crystal; symmetry; case; method; displacement of the Sn atom from the lattice site (charge +1) [Å]
B-niobium(V) oxide; C2/c; Sn replacing Nb (Sn_Nb); r²SCAN; 0.16